SnGe2SiO8 (space group #2); rigid-ion Morse (force field); shear modulus (Hill average): 143.9 GPa; Young's modulus (Hill average): 366.6 GPa; highest zone-centre vibration of the computed cell: 957.1 cm⁻¹; energy of mixing from Ge3SiO8 and Sn3SiO8 in the C2/m structure: 13.83 meV/atom